* PdThSe2 (P21/c): r²SCAN net spin moment 0.0 μB/atom
* BiIF2 (P-3m1): r²SCAN+rVV10 volume per atom 23 Å³/atom
* KBa15Sr7GdAs16 (P1): r²SCANh volume per atom 41 Å³/atom
* Na4P2Se6 (P2_1/c): derived from HSE06, and from the study of doping limits (r²SCAN+rVV10, against HSE06's band edges) energy difference between the n-type and p-type doping limits 1.01 eV
* Ti2Pt2AlSb (I-42d): r²SCAN theoretical density 9.33 g/cc, E_hull (compound itself excluded from the hull) -79 meV/atom, cohesion energy 5.48 eV per atom
* ordered Mg0.8Cd0.2O (R-3m): derived from a search for surface states (r²SCAN) surface-to-bulk band gap ratio (semilocal DFT) 88 %
* Mg2In3 (150) (Cmmm): r²SCAN+rVV10 E_surf 0.7 J/m^2
* PtTcP8F24 (P-43m): r²SCAN+rVV10 formation energy per atom -2.4 eV per atom